theta-Al2O3, oxygen divacancy, charge -1, spin 1/2, on the O site with 3 Al at a mean 1.83 Å and the O site with 3 Al at a mean 1.79 Å, about C1 symmetry, nucleus: O with 4 Al at 1.84 to 2.00 Å, 4.42 Å from the atom with the most spin / HSE / ¹⁷O principal hyperfine coupling constant (smallest in magnitude): -39.2 MHz / principal component of A(¹⁷O) with the second-largest magnitude: -39.6 MHz / largest-magnitude principal value of the ¹⁷O hyperfine tensor: -49.5 MHz / core contribution to the ¹⁷O Fermi contact term: 1.83 MHz
ordered Hf0.5Zr0.5O2 (Pc, no. 7), La substituting for Zr neighboring Ga substituting for Hf, polar orthorhombic phase, Hf and Zr in alternate (001) planes, charge -1, spin 1/2, about C1 symmetry, nucleus: O with 1 Ga at 1.93 Å, 1 Zr at 2.10 Å, 1 O at 2.13 Å and 1 La at 2.43 Å, 2.13 Å from the atom with the most spin / HSE (remark: this charge is never the stable one) / ¹⁷O principal hyperfine coupling constant (smallest in magnitude): 12.2 MHz / principal component of A(¹⁷O) with the second-largest magnitude: 13.2 MHz / largest-magnitude principal value of the ¹⁷O hyperfine tensor: -204 MHz / core contribution to the ¹⁷O Fermi contact term: 62.5 MHz